Simulation summary

Cs2TlPuBr6 (space group Pmmn) / r2SCAN+U / net spin moment 0.50 μ_B/atom